Calculated properties

Q: What does r2SCAN meta-GGA give for an O atom (bonded to 1 In, 1 Ga and 1 Zn; to 2 In, 1 Ga and 1 Zn without the defect; 2.66 Å from the defect) at interstitial H (charge +1; as a hydroxyl; nearest metals Zn at 2.4 Å, Zn at 2.5 Å, Zn at 2.5 Å, In at 2.6 Å and In at 3.0 Å) in amorphous multicomponent oxide with In, Ga and Zn cations in a mole ratio of 2:1:2 (remark: such values missed their lab check; a learned potential made the glass; includes a lasting rearrangement of the glass)?
A: The NQCC C_Q for ¹⁷O is 4.67 MHz and the EFG asymmetry parameter η is 0.62.

Q: What does LAK on r2SCAN geometries give for an O atom (bonded to 1 In and 3 Zn; 3.18 Å from the defect) (the lower in coupling of 2 such) at an O vacancy holding one H (charge -1; as H on metal; the missing O was bonded to 3 In and 2 Zn; nearest metals In at 1.8 Å, Zn at 2.1 Å, In at 2.3 Å, In at 2.8 Å and Zn at 2.9 Å) in amorphous In-Zn oxide (In:Zn = 1:2) (remark: such values missed their lab check; a learned potential made the glass; it may ionize in a larger cell; metals trap two of the electrons, and in HSE06 such forms are almost never as stable as charge +1)?
A: The NQCC C_Q for ¹⁷O is -1.94 MHz.

Task: estimate the HSE06 on r2SCAN geometries result for an O atom (bonded to 3 Ga; 2.92 Å from the defect) at an O vacancy (charge 0; the missing O was bonded to 1 In and 2 Ga; nearest metals In at 1.4 Å, Ga at 1.5 Å, Ga at 2.5 Å, In at 3.4 Å and Ga at 3.6 Å) in amorphous In-Ga-O with In:Ga = 1:5 (remark: such values missed their lab check; a learned potential made the glass).
Answer: NQCC C_Q for ¹⁷O 5.48 MHz

Q: What does r2SCAN meta-GGA give for an O atom (neighbours Ga at 1.81 Å (which has 4 O), Ga at 1.91 Å (3 O), Zn at 1.94 Å (4 O); 3.16 Å from the defect) at an O vacancy (charge 0; the missing O was bonded to 3 Ga; nearest metals Ga at 1.6 Å, Ga at 1.6 Å, Ga at 2.9 Å, Zn at 3.7 Å and Ga at 3.7 Å) in amorphous Ga-Zn-O with Ga:Zn = 5:1 (remark: such values missed their lab check; a learned potential made the glass)?
A: The NQCC C_Q for ¹⁷O is 5.04 MHz and the EFG asymmetry parameter η is 0.26.

Q: What does LAK on r2SCAN geometries give for an O atom (bonded to 3 Zn at 1.90 to 1.94 Å) in amorphous multicomponent oxide with In, Ga and Zn cations in a mole ratio of 1:1:4 (pristine structure from quench run 5) (remark: such values missed their lab check; a learned potential made the glass)?
A: The NQCC C_Q for ¹⁷O is 3.38 MHz.

Q: What does r2SCAN meta-GGA give for an O atom (bonded to 1 In and 2 Ga; 3.69 Å from the defect) at interstitial H (charge -1; as a hydroxyl; nearest metals In at 2.6 Å, In at 2.8 Å, In at 2.8 Å, In at 2.8 Å and Ga at 2.8 Å) in amorphous In-Ga-O with In:Ga = 2:1 (remark: such values missed their lab check; a learned potential made the glass; metals trap two of the electrons, and in HSE06 such forms are almost never as stable as charge +1; includes a lasting rearrangement of the glass)?
A: The NQCC C_Q for ¹⁷O is 5.84 MHz and the EFG asymmetry parameter η is 0.14.

Task: estimate the r2SCAN with semicore states result for an O atom (bonded to 2 Ga and 1 Zn at 1.84 to 1.95 Å) (the higher in coupling of 2 such) in amorphous Ga-Zn-O with Ga:Zn = 1:2 (pristine structure from quench run 4) (remark: such values missed their lab check; a learned potential made the glass).
Answer: NQCC C_Q for ¹⁷O 6.30 MHz

Task: estimate the LAK on r2SCAN geometries result for an O atom (bonded to 1 In, 2 Ga and 1 Zn at 1.84 to 2.33 Å) in amorphous multicomponent oxide with In, Ga and Zn cations in a mole ratio of 1:2:1 (pristine structure from quench run 8) (remark: such values missed their lab check; a learned potential made the glass).
Answer: NQCC C_Q for ¹⁷O -3.31 MHz

Q: What does LAK on r2SCAN geometries give for an O atom (bonded to 1 In, 1 Ga and 2 Zn at 1.85 to 2.19 Å) in amorphous In-Ga-Zn oxide (In:Ga:Zn = 2:3:1) (defect-free, quenched sample 3) (remark: such values missed their lab check; a learned potential made the glass)?
A: The NQCC C_Q for ¹⁷O is -2.76 MHz.

Task: estimate the LAK on r2SCAN geometries result for an O atom (bonded to 1 Ga and 2 Zn; 2.27 Å from the defect) at an O vacancy with one H 4.3 Å away (charge +1; as H on metal; the missing O was bonded to 3 Ga and 1 Zn; the metals nearest to the vacant site are Ga at 2.1 Å, Zn at 2.2 Å, Ga at 2.4 Å, Ga at 2.5 Å and Ga at 3.1 Å) in reduced-density amorphous InGaZnO4 (ρ = 5.53 g cm⁻³) (remark: such values missed their lab check; a learned potential made the glass; the structure isn't a minimum in HSE06).
Answer: NQCC C_Q for ¹⁷O 4.40 MHz

Task: estimate the r2SCAN with semicore states result for an O atom (bonded to 3 In and 1 Zn at 1.94 to 2.52 Å) in amorphous In-Zn oxide (In:Zn = 5:1) (defect-free, quenched sample 6) (remark: such values missed their lab check; a learned potential made the glass).
Answer: NQCC C_Q for ¹⁷O 1.98 MHz

Q: What does r2SCAN meta-GGA give for an O atom (bonded to 1 In and 2 Ga; 3.42 Å from the defect) at interstitial H (charge -1; as a hydroxyl; nearest metals Ga at 2.4 Å, In at 2.8 Å, Ga at 2.9 Å, Ga at 3.1 Å and Ga at 3.4 Å) in amorphous In-Ga-O with In:Ga = 1:2 (remark: such values missed their lab check; a learned potential made the glass; metals trap two of the electrons, and in HSE06 such forms are almost never as stable as charge +1)?
A: The NQCC C_Q for ¹⁷O is 5.75 MHz and the EFG asymmetry parameter η is 0.43.

Task: estimate the r2SCAN meta-GGA result for an O atom (bonded to 1 In, 1 Ga and 1 Zn; 3.22 Å from the defect) at an O vacancy holding one H (charge -1; as H on metal; the missing O was bonded to 4 In; nearest metals In at 2.1 Å, In at 2.1 Å, In at 2.5 Å, In at 2.6 Å and In at 2.8 Å) in amorphous In-Ga-Zn oxide (In:Ga:Zn = 3:1:1) (remark: such values missed their lab check; a learned potential made the glass; it may ionize in a larger cell; metals trap two of the electrons, and in HSE06 such forms are almost never as stable as charge +1).
Answer: NQCC C_Q for ¹⁷O 4.52 MHz and EFG asymmetry parameter η 0.47

Task: estimate the LAK on r2SCAN geometries result for an O atom (bonded to 3 In and 1 Ga; 3.52 Å from the defect) at interstitial H (charge +1; as a hydroxyl; nearest metals In at 2.4 Å, In at 2.4 Å, In at 2.8 Å, In at 2.9 Å and In at 2.9 Å) in amorphous In-Ga-O with In:Ga = 3:1 (remark: such values missed their lab check; a learned potential made the glass).
Answer: NQCC C_Q for ¹⁷O 2.55 MHz

Task: estimate the r2SCAN meta-GGA result for an O atom (of a hydroxyl; neighbours In at 2.11 Å (which has 5 O), In at 2.25 Å (4 O), In at 2.46 Å (5 O); H at 1.027 Å; 1.03 Å from the defect) at interstitial H (charge -1; as a hydroxyl; nearest metals In at 2.5 Å, In at 2.7 Å, In at 2.8 Å, In at 2.9 Å and In at 2.9 Å) in amorphous In2O3 (a-In2O3) (remark: such values missed their lab check; a learned potential made the glass; it may ionize in a larger cell; metals trap two of the electrons, and in HSE06 such forms are almost never as stable as charge +1; includes a lasting rearrangement of the glass; the sign means little, as η is near 1).
Answer: NQCC C_Q for ¹⁷O -3.09 MHz and EFG asymmetry parameter η 0.94

Q: What does HSE06 on r2SCAN geometries give for an O atom (neighbours Ga at 1.92 Å (which has 3 O), In at 2.10 Å (6 O), In at 2.12 Å (6 O); 3.14 Å from the defect) at an O vacancy with one H 3.3 Å away (charge -1; as H on metal; the missing O was bonded to 2 Ga and 1 Zn; the metals nearest to the vacant site are Ga at 1.6 Å, In at 2.0 Å, Ga at 2.2 Å, Zn at 3.3 Å and In at 3.7 Å) in amorphous multicomponent oxide with In, Ga and Zn cations in a mole ratio of 10:1:1 (remark: such values missed their lab check; a learned potential made the glass; it may ionize in a larger cell; metals trap two of the electrons, and in HSE06 such forms are almost never as stable as charge +1; includes a lasting rearrangement of the glass)?
A: The NQCC C_Q for ¹⁷O is 3.19 MHz and the EFG asymmetry parameter η is 0.59.

Task: estimate the r2SCAN meta-GGA result for an O atom (bonded to 1 In, 1 Ga and 1 Zn; 2.84 Å from the defect) at an O vacancy holding one H (charge -1; as H on metal; the missing O was bonded to 1 In and 2 Zn; nearest metals Zn at 1.8 Å, Zn at 2.0 Å, In at 2.1 Å, In at 3.3 Å and Ga at 3.4 Å) in amorphous multicomponent oxide with In, Ga and Zn cations in a mole ratio of 3:1:2 (remark: such values missed their lab check; a learned potential made the glass; it may ionize in a larger cell; metals trap two of the electrons, and in HSE06 such forms are almost never as stable as charge +1).
Answer: NQCC C_Q for ¹⁷O 4.29 MHz and EFG asymmetry parameter η 0.84

Task: estimate the r2SCAN with semicore states result for an O atom (bonded to 3 Ga at 1.86 to 2.11 Å) in amorphous Ga-Zn oxide (Ga:Zn = 1:5) (defect-free, quenched sample 6) (remark: such values missed their lab check; a learned potential made the glass).
Answer: NQCC C_Q for ¹⁷O 3.92 MHz

Task: estimate the LAK on r2SCAN geometries result for an O atom (bonded to 3 Ga; 2.65 Å from the defect) at an O vacancy holding one H (charge -1; as H on metal; the missing O was bonded to 3 Ga; nearest metals Ga at 1.9 Å, Ga at 1.9 Å, Ga at 2.0 Å, Ga at 2.6 Å and Ga at 3.2 Å) in amorphous Ga2O3 (remark: such values missed their lab check; a learned potential made the glass; metals trap two of the electrons).
Answer: NQCC C_Q for ¹⁷O 3.60 MHz

Task: estimate the LAK on r2SCAN geometries result for an O atom (bonded to 2 In and 1 Ga at 1.85 to 2.12 Å) in amorphous In-Ga-Zn oxide (In:Ga:Zn = 3:2:1) (defect-free, quenched sample 4) (remark: such values missed their lab check; a learned potential made the glass).
Answer: NQCC C_Q for ¹⁷O 5.27 MHz

Q: What does r2SCAN meta-GGA give for an O atom (bonded to 2 In and 1 Zn; 1.50 Å from the defect) at interstitial H (charge +1; as a hydroxyl; nearest metals In at 2.4 Å, Zn at 2.5 Å, In at 2.6 Å, In at 2.7 Å and In at 3.0 Å) in amorphous In-Ga-Zn oxide (In:Ga:Zn = 5:1:6) (remark: such values missed their lab check; a learned potential made the glass)?
A: The NQCC C_Q for ¹⁷O is 2.36 MHz and the EFG asymmetry parameter η is 0.21.

Task: estimate the LAK on r2SCAN geometries result for an O atom (bonded to 2 Ga and 2 Zn at 1.88 to 2.28 Å) in amorphous multicomponent oxide with In, Ga and Zn cations in a mole ratio of 1:3:6 (pristine structure from quench run 6) (remark: such values missed their lab check; a learned potential made the glass).
Answer: NQCC C_Q for ¹⁷O -2.54 MHz

Task: estimate the r2SCAN meta-GGA result for an O atom (bonded to 2 In and 1 Ga; 3.73 Å from the defect) at interstitial H (charge -1; as a hydroxyl; nearest metals Ga at 2.2 Å, Zn at 2.3 Å, In at 2.4 Å, In at 3.0 Å and In at 3.0 Å) in amorphous multicomponent oxide with In, Ga and Zn cations in a mole ratio of 2:1:1 (remark: such values missed their lab check; a learned potential made the glass; it may ionize in a larger cell; metals trap two of the electrons, and in HSE06 such forms are almost never as stable as charge +1).
Answer: NQCC C_Q for ¹⁷O 3.64 MHz and EFG asymmetry parameter η 0.44

Q: What does LAK on r2SCAN geometries give for an O atom (bonded to 2 Ga; to 2 Ga and 1 Zn without the defect; 2.90 Å from the defect) at interstitial H (charge -1; as H on metal; nearest metals Zn at 1.7 Å, Zn at 1.7 Å, Zn at 3.2 Å, Ga at 3.3 Å and Ga at 3.3 Å) in amorphous Ga-Zn-O with Ga:Zn = 1:1 (remark: such values missed their lab check; a learned potential made the glass; usually not the lowest form at this charge)?
A: The NQCC C_Q for ¹⁷O is 4.03 MHz.